DFT results

Q: What does r2SCAN+rVV10 give for Ruddlesden-Popper ZrSr2O4 in I4/mmm, No. 139?
A: The ρ is 5.11 g/cc, the E_hull (compound itself excluded from the hull) is 39 meV per atom and the cohesive energy is 6.48 eV atom⁻¹.

Q: What does r2SCAN meta-GGA give for cubic CoCs2F6 in Fm-3m, No. 225?
A: The ρ is 4.19 g/cc.

Q: What does r2SCAN+U give for ZnCrO(AsO4) in C2/c?
A: The ρ is 4.72 g/cc and the E_hull (compound itself excluded from the hull) is 53 meV per atom.

Task: estimate the r2SCAN meta-GGA result for rock-salt InP in Fm-3m, No. 225.
Answer: ρ 5.84 g/cc, E_hull (compound itself excluded from the hull) 277 meV per atom, cohesive energy 2.99 eV atom⁻¹ and density of states at the Fermi level 0.56 per eV per atom
When InP (F-43m) is measured, the density is 4.8 g/cm³ (given as specific gravity) and the cohesive energy is 158.6 kcal/mol, or 3.439 eV per atom.

Q: What does r2SCAN meta-GGA give for cubic FeTi3 in Fm-3m, No. 225?
A: The ρ is 5.34 g/cc, the E_hull (compound itself excluded from the hull) is 106 meV per atom, the cohesive energy is 4.69 eV atom⁻¹ and the density of states at the Fermi level is 0.74 per eV per atom.

Q: What does r2SCAN meta-GGA give for Sc2Mn3Cu9Sb7 in P-6?
A: The ρ is 7.35 g/cc, the E_hull (compound itself excluded from the hull) is 129 meV per atom, the cohesive energy is 3.51 eV atom⁻¹ and the density of states at the Fermi level is 0.12 per eV per atom.

Q: What does r2SCAN+rVV10 give for skutterudite CoAs3?
A: The ρ is 6.91 g/cc, the E_hull (compound itself excluded from the hull) is -74 meV per atom and the cohesive energy is 3.84 eV atom⁻¹.
In the lab, CoAs3 (Im-3) shows a density of 6.5 g/cm³ (skutterudite, from specific gravity).

Q: What does r2SCAN+rVV10 give for rock-salt NaCl in Fm-3m?
A: The ρ is 2.25 g/cc, the E_hull (compound itself excluded from the hull) is -508 meV per atom and the cohesive energy is 3.37 eV atom⁻¹.
As measured, it has a density of 2.2 g/cm³ (halite) and a cohesive energy of 3.23 eV per atom (from measured lattice energy, ionisation energy and electron affinity).